Computed values

r2SCAN+rVV10 run on LiAlS2 (lithium aluminum disulfide) [I-42d] finished: calculated direct band gap = 3.930 eV